Computed values

O-terminated TiN(111) with 1 ML O on the sites of the next N layer and H on 1/3 of the O atoms, (benzene)(1,3-cyclohexadiene)ruthenium adsorbed, cell footprint 0.93 nm²; r2SCAN+rVV10 (remark: not checked against measurements); molecular adsorption energy (negative if bound): -0.96 eV
a-HfO<sub>2</sub> with an OH site density of 6.7 sites/nm², HfCl4 adsorbed on a full inhibitor layer of butyl(dimethylamino)dimethylsilane (bound by SiMe2(nBu)(NMe2) + H* → SiC6H15* + C2H7N; 2.5 per nm²), cell footprint 1.19 nm²; rev-vdW-DF2//r2SCAN+rVV10 (remark: not checked against measurements; one patch of a glass that a learned potential made); molecular adsorption energy (negative if bound): -0.46 eV
W(110), with half a layer of O in threefold hollows (2×1), tricarbonyl(trimethylenemethane)ruthenium adsorbed, 1.13 nm² cell; rev-vdW-DF2//r2SCAN+rVV10 (remark: not checked against measurements; a bond of the adsorbed molecule is much longer than in the gas; a lower, reacted state exists); molecular adsorption energy (negative if bound): -0.77 eV
bare Cu(111) slab, SiH3(NSi2H6) adsorbed on a full inhibitor layer of butanethiol (bound by BuSH → C4H9S* + ½ H2; 6.1 per nm²), less one molecule per cell,, cell footprint 1.48 nm²; optB88-vdW//r2SCAN+rVV10 (remark: not checked against measurements); molecular adsorption energy (negative if bound): -0.65 eV
amorphous SiO2 with 4.1 F per nm², bis(ethylbenzene)molybdenum adsorbed, 1.45 nm² cell; r2SCAN+rVV10 (remark: not checked against measurements; a structure isn't fully relaxed; one patch of a glass that a learned potential made; the slab has a lower form); molecular adsorption energy (negative if bound): -0.75 eV
bare Pt(111) slab, tetrakis(dimethylamido)hafnium adsorbed on a full inhibitor layer of pyridine (bound by pyridine → C5H4N* + ½ H2; 4.2 per nm²), cell footprint 1.67 nm²; rev-vdW-DF2//r2SCAN+rVV10 (remark: not checked against measurements); molecular adsorption energy (negative if bound): -0.58 eV
bare Ru(0001), bis(cyclopentadienyl)cobalt adsorbed on a full inhibitor layer of acetic acid (bound by AcOH → C2H3O2* + ½ H2; 7.6 per nm²), less one molecule per cell,, 1.57 nm² cell; optB88-vdW//r2SCAN+rVV10 (remark: not checked against measurements); molecular adsorption energy (negative if bound): -0.55 eV
bare Mo(110) slab, MoF6 adsorbed on a full inhibitor layer of pyridine (bound by pyridine → C5H4N* + ½ H2; 4.6 per nm²), less one molecule per cell,, cell footprint 1.54 nm²; r2SCAN+rVV10 (remark: not checked against measurements; the inhibitors move aside, over an unknown barrier); molecular adsorption energy (negative if bound): -3.09 eV
hydroxylated monoclinic ZrO<sub>2</sub>(-111) with 4.5 bridging OH nm⁻², tricarbonyl(cycloheptatriene)molybdenum adsorbed, cell footprint 1.33 nm²; r2SCAN+rVV10 (remark: not checked against measurements; a lower, reacted state exists; includes a rearrangement of the surface); molecular adsorption energy (negative if bound): -1.14 eV
bare Co(0001) slab, MoCl5 adsorbed on a full inhibitor layer of ethanol (bound by EtOH → C2H5O* + ½ H2; 5.4 per nm²), less one molecule per cell,, cell footprint 1.47 nm²; rev-vdW-DF2//r2SCAN+rVV10 (remark: not checked against measurements; the reference layer relaxed to a lower form); molecular adsorption energy (negative if bound): -2.97 eV
Si-H/NH-terminated β-Si<sub>3</sub>N<sub>4</sub>(0001) (6.0 and 6.0 nm⁻², respectively), tricarbonyl(trimethylenemethane)ruthenium adsorbed, cell footprint 1.50 nm²; HSE06-D3(BJ)//r2SCAN+rVV10 (remark: not checked against measurements); molecular adsorption energy (negative if bound): -0.63 eV
(2×1)-reconstructed Si(100) with each dimer capped by one OH and one H (OH groups all on the same side of the row), (cyclopentadienyl)tris(dimethylamido)hafnium adsorbed, cell footprint 1.18 nm²; ωB97M-V//r2SCAN+rVV10 (remark: not checked against measurements); molecular adsorption energy (negative if bound): -1.06 eV
wz-CoO(0001) with 5.7 bridging OH nm⁻², as a model of the native oxide on cobalt, MoCl5 adsorbed on a full inhibitor layer of aniline (bound by aniline + OH* → C6H6N* + H2O; 3.6 per nm²), less one molecule per cell,, cell footprint 1.40 nm²; HSE06-D3(BJ)//r2SCAN+rVV10 (remark: not checked against measurements; includes a rearrangement of the surface; the reference layer relaxed to a lower form); molecular adsorption energy (negative if bound): -2.15 eV